Computed values

r2SCAN gives TbPt2Sn in P63/mmc a real part ε_1 of the complex permittivity for 633 nm light of -3.0 and an imaginary part of the relative permittivity at 633 nm of 11.

r2SCAN gives Sr3Zn3Bi in P63/m a formation energy per atom of -0.49 eV/atom.

r2SCAN+U+rVV10 gives RbK2TiBr6 in P1 a VB effective density of states at 300 K of 6.1e+20 cm^-3, an energy offset ΔE to the next same-spin valence band of 1.04 eV and an energy separation between the spin-up and spin-down valence-band maxima of 1.11 eV.

r2SCAN+U predicts that CrMnO6Tl in C2 has a saturation magnetisation μ_0M_s of 0.47 T.

r2SCAN gives PdPt4Sb2 in P4/mmm a Bader partial charge averaged over Pd sites of -0.14 e, a Bader partial charge averaged over Pt sites of -0.44 e and a Bader partial charge averaged over Sb sites of 0.94 e.

r2SCAN predicts that As2Li3Pr in P-3m1 has a formation energy per atom of -1.15 eV/atom.

r2SCAN predicts that F6GaInSr in P312 has a hull distance of 114 meV atom⁻¹, a cohesive energy of the solid of 4.40 eV/atom and a crystal density of 3.91 g/cc.

r2SCAN+rVV10 predicts that C6H6Cl2N2OPd in P21/c has a Bader partial charge averaged over Pd sites of 0.79 e, a Bader partial charge averaged over C sites of 0.27 e, a Bader partial charge averaged over O sites of -0.72 e, a Bader partial charge averaged over N sites of -0.92 e, a Bader partial charge averaged over H sites of 0.21 e and a Bader partial charge averaged over Cl sites of -0.56 e.